First-principles data

Q: What does r2SCAN+rVV10 give for MgCaSr2Se4 (P2/m) (600 K)?
A: The lattice contribution to the thermal conductivity along a within one grain of size 100 nm is 1.2 W/(m·K), the κ_L ∥ b (within one 100 nm grain) is 1.2 W/(m·K) and the intragranular κ_lat along the c axis (grain size 100 nm) is 1.2 W/(m·K).

Q: What does r2SCAN+rVV10 give for Mg4Te3Se (R3m)?
A: The average volume per atom is 31 Å^3/atom.

Q: What does HSE06 + spin-orbit coupling give for electrons in Ti3Pb2O8 (C2/m)?
A: The maximum PF/τ at 300 K with a Seebeck coefficient of at least 100 μV/K in magnitude is 5.1 ×10¹⁰ W/(m K² s).

Q: What does r2SCAN give for UPbO4 (Pbcm) (300 K)?
A: The κ_L,a is 0.93 W/(m·K), the κ_L along b is 1.9 W/(m·K) and the c-axis lattice thermal conductivity is 1.9 W/(m·K).